Calculated properties

Task: estimate the transition-state theory on HSE06-D3(BJ)//r2SCAN+rVV10 result for the reaction GaCl(g) + NH2* → NH(GaHCl)* (insertion in a surface bond) at a surface In atom on InN(0001) with co-adsorbed H on surrounding sites (H on three top atoms in four, a neighbouring In bears H, 1.30 nm² cell) (remark: not checked against measurements; other bonds change too; the surface rearranged as it relaxed).
Answer: log10 of the rate of crossing the barrier in s⁻¹ (from the gas at 1 Torr, per free site, 400 °C) -5.0, log10 of the rate of crossing the barrier in s⁻¹ (from the gas at 1 Torr, per free site, 550 °C) -3.6 and log10 of the rate of crossing the barrier in s⁻¹ (from the gas at 1 Torr, per free site, 700 °C) -2.6

Q: What does transition-state theory on HSE06-D3(BJ)//r2SCAN+rVV10 with a CCSD(T) cluster correction give for the etch step (*O)3SiF + HCl(g) → (*O)2SiClF + *OH (HCl breaking the Si-O back bond) on α-cristobalite SiO₂(101) with 4.9 × 10¹⁴ NH₂ cm⁻² (1.63 nm² cell) (remark: r2SCAN+rVV10 missed its lab check on barriers; a proton is already shared or passed in the adsorbed state; the surface is metastable, as it has a lower form)?
A: The log10 of the rate constant of crossing the barrier in s⁻¹ (from the adsorbed state, 25 °C) is -18.2, the log10 of the rate constant of crossing the barrier in s⁻¹ (from the adsorbed state, 250 °C) is -4.9 and the log10 of the rate constant of crossing the barrier in s⁻¹ (from the adsorbed state, 600 °C) is 2.2.